Simulation summary

VNi<sub>6</sub>Ge (P4/mmm) by r2SCAN + spin-orbit coupling -> orbital moments (spins along c, V) -0.005 μB, orbital moments (spins along a, V) -0.003 μB
Sr2La6Cu3IrO16 (C2/m) by r²SCAN -> mean spins with what they induce (Ir) 1.06 μB
CaNi<sub>4</sub>P<sub>2</sub> (P4<sub>2</sub>/mnm) by r²SCAN -> absorption of a small sphere in water (400 to 700 nm) 23 μm²/μm³, absorption of a small sphere in water (700 to 1350 nm) 5.9 μm²/μm³
Ba<sub>2</sub>AgF<sub>6</sub> (Cmce) by r²SCAN -> mean electron mass 5.70 m_e